DFT results

Calculations on Ge2 Mo3 Si1 Ta3 (No. 189) with HSE12s yield a V/N of 15.4 Å3/atom.
Calculations on the Sc-Cu-Au-Sn compound ScCu2Au2Sn (No. 44) with DFT-r2SCAN yield a V/N of 17.2 Å3/atom.
Calculations on the Zr-Co-Al-In compound Zr3Co6AlIn2 (No. 71) with PET-OMat-S (machine-learned potential) yield a V/N of 15.0 Å3/atom.
With DFT-HSE06, we obtain for Hg2Zn4S5Se (R3m) (+1% biaxial strain in the (0001) plane) a V/N of 22.7 Å3/atom.
With DFT-PBEsol, we obtain for Cd3Zn2Se3STe (Cm) a V/N of 25.9 Å3/atom.
With DFT (LDA), we obtain for the gallium aluminum arsenide GaAl3As4 (No. 25) a V/N of 22.3 Å3/atom.
Calculations on the La-Ag-Zn-Ga compound LaAgZnGa2 (No. 119) with MACE-MPA-0 (machine-learned potential) yield a V/N of 20.9 Å3/atom.
With rev-vdW-DF2, we obtain for the V-Nb compound V4Nb (No. 166) (at a pressure of 12 GPa) a V/N of 13.5 Å3/atom.